According to r2SCAN, a substitutional vanadium impurity at the indium site in tetragonal ordered In0.5Al0.5P in #115 has a distance from the V atom to its nearest neighbour, P (charge +1) of 2.36 Å, a displacement of the V atom from the lattice site (charge +1) of 0.02 Å, a distance from the V atom to its nearest neighbour, P (charge 0) of 2.40 Å, a displacement of the V atom from the lattice site (charge 0) of 0.02 Å, a distance from the V atom to its nearest neighbour, P (charge -1) of 2.43 Å and a displacement of the V atom from the lattice site (charge -1) of 0.04 Å.